F₆K₄Pb (R3̄c) by r²SCAN -> effective mass of conduction electrons within the a–b plane 2.9 m_e, electron effective mass along c 2.0 m_e
Co₃Hf₂Zn (R3̄m) by r²SCAN -> magnetic transition temperature from mean-field theory (MFT) 855 K, Curie-Weiss temperature θCW 855 K
CInV₂ (R3̄m) by r²SCAN -> per-atom electron population of the occupied V(3d) states 3.9, mean energy of the filled vanadium 3d states measured from the Fermi level -2.53 eV, per-atom electron population of the occupied In(5s) states 1.1, mean energy of the filled indium 5s states measured from the Fermi level -6.22 eV, per-atom electron population of the occupied In(5p) states 2.3, mean energy of the filled indium 5p states measured from the Fermi level -3.73 eV
ScTe₈Zr₄ (R3̄m) by r²SCAN+rVV10 -> worst-axis ρ0λ 59.9 ×10⁻¹⁶ Ω m²
Br₆K₂Nb (P2₁/c) by HSE06 -> computed Eg (direct) 1.45 eV
Pb2(HF2)(PF6)F2 (P-1) by r²SCAN+rVV10 -> C45 -1.7 GPa, C46 2.0 GPa, C56 -2.9 GPa
Au₂In₅Ti₄ (P2/m) by r²SCAN -> modulus of the Ti atomic spin moment with SO coupling 0.78 μB
CCo₂La₂Sn₂ (C2/m) by HSE06 -> computed VBM–CBM gap 0.0 eV
C₂Ge₂HfZr₃ (P3m1) by r²SCAN -> N(EF) 0.38 per eV per atom
CCl₁₅Pa₆ (I4mm) by HSE06 -> max abs(m) in Pa atomic spheres 0.87 μB
Mn₄NbTi₅ (P4/mmm) by r²SCAN -> partial DOS of Ti 3d states at EF per eV and Ti atom 0.59, partial DOS of Nb 4d states at EF per eV and Nb atom 0.97, partial DOS of Mn 3d states at EF per eV and Mn atom 0.86
PdZn₂Zr (P2₁/m) by r²SCAN -> N(EF) 0.73 per eV per atom
BaO₆SbSrY (F4̄3m) by r²SCAN -> B/G 2.04, longitudinal sound velocity 6.24 km s⁻¹, shear wave velocity 3.40 km s⁻¹, average sound velocity 3.79 km s⁻¹, Debye temperature 461 K, lower limit of lattice thermal conductivity 1.2 W/m·K
Ir₂NiRh (I4̄m2) by r²SCAN -> per-atom electron population of the occupied Ni(3d) states 8.7, mean energy of the filled nickel 3d states measured from the Fermi level -2.14 eV, per-atom electron population of the occupied Rh(4d) states 8.2, mean energy of the filled rhodium 4d states measured from the Fermi level -3.26 eV, per-atom electron population of the occupied Ir(5d) states 7.9, mean energy of the filled iridium 5d states measured from the Fermi level -3.68 eV
MgCu4ZnGa2 (P4/mmm) by r²SCAN -> reflectivity at 450 nm 65 %, reflectivity at 550 nm 61 %, reflectivity at 633 nm 57 %, reflectivity at 650 nm 55 %
Mn₃MoTi₂ (P4/mmm) by r²SCAN -> unscreened free-carrier plasma energy ħω_p 4.72 eV, minimum principal-axis bare plasma energy ħω_p,min 4.18 eV, energy of the lowest plasmon mode 10.53 eV, fraction of incident sunlight absorbed by an opaque specimen 40 %, light transmittance τv of a 10 nm layer 12 %, hyperbolic spectral bandwidth Δ(ħω) 0.00 eV